First-principles data

tetragonal CaScSe2(100) surface [P4/nmm], 6.0-Å-thick slab by DFT-r2SCAN → E_surf 0.90 J/m2
tetragonal GaNiZr4(101) surface [P4/mcc], 6.1-Å-thick slab by DFT-r2SCAN → E_surf 1.78 J/m2
rhombohedral AgCu3Ni2Sn2(11-20) surface [R-3m], 4.3-Å-thick slab by DFT-HSE06 (remark: doubtful: it includes the strain energy of another functional's geometry) → E_surf 1.05 J/m2
BaOsF6 [R-3], (11-20) surface, 3.7 Å film by HISS (remark: doubtful: it includes the strain energy of another functional's geometry) → E_surf 0.20 J/m2
NbW5Mo4 [P4/mmm], (110) surface, 6.7 Å film by HISS (remark: doubtful: it includes the strain energy of another functional's geometry) → E_surf 3.86 J/m2
tetragonal Ca2PSb2Sc2(100) surface [I4/mmm], 4.8-Å-thick slab by DFT-HSE06 (remark: doubtful: it includes the strain energy of another functional's geometry) → E_surf 0.61 J/m2
hexagonal AuGaN2Zr4(11-20) surface [P-6m2], 6.5-Å-thick slab by DFT-HSE06 (remark: doubtful: it includes the strain energy of another functional's geometry) → E_surf 1.81 J/m2
Al2GeO5 [Cmcm], (001) surface, 9.4 Å film by DFT-HSE06 → E_surf 1.42 J/m2
Cs2SnBrI3 [Immm], (100) surface, 5.8 Å film by PET-OMat-S (machine-learned potential) → E_surf 0.05 J/m2
orthorhombic AlLaLu2O6(110) surface [Pmn2_1], 9.3-Å-thick slab by DFT-PBEsol → E_surf 0.69 J/m2
monoclinic Ca2N5W2(110) surface [C2/m], 14.0-Å-thick slab by DFT-r2SCAN → E_surf 1.26 J/m2
Sc2CS [P63/mmc], (11-20) surface, 3.4 Å film by SevenNet-l3i5 (machine-learned potential) → E_surf 1.23 J/m2
orthorhombic CNNb2(100) surface [Imm2], 6.0-Å-thick slab by MACE-MPA-0 (machine-learned potential) → E_surf 2.11 J/m2
K4CdBi2 [R-3m], (11-20) surface, 9.1 Å film by DFT (LDA) (remark: doubtful: it includes the strain energy of another functional's geometry) → E_surf 0.27 J/m2
trigonal AgInTe2(11-20) surface [P3m1], 4.6-Å-thick slab by DFT (LDA) (remark: doubtful: it includes the strain energy of another functional's geometry) → E_surf 0.28 J/m2
monoclinic AsPd2Te(001) surface [P2_1/c], 8.6-Å-thick slab by PET-OMat-S (machine-learned potential) → E_surf 0.65 J/m2